First-principles data

According to r²SCAN, Cu$_{16}$Fe$_{7}$PdSn$_{8}$Se$_{32}$ (I$\bar{4}$2m) (remark: the magnetic order is undecided) has a maximum on-site magnetic moment of 3.29 μB, a saturation magnetisation μ_0M_s of 0.08 T and an energy by which FM order is favored over the best competing order of -2 meV per magnetic atom.

According to DD-r2SCANH with spin-orbit coupling, Zn15SnO16 (Cm) has a calculated bandgap of 2.2 eV.

At the r²SCAN level, Ca$_{7}$In$_{3}$O$_{2}$ (Cmmm) (remark: the magnetic order is undecided) shows a maximum on-site magnetic moment of 0.08 μB, a saturation magnetisation μ_0M_s of 0.01 T and an unsigned degree of spin polarisation at E$_{F}$ of 10 %.

At the r²SCAN level, AgCuAl$_{2}$O$_{4}$ (P$\bar{6}$m2) shows a bulk modulus B$_{0}$ of 181 GPa.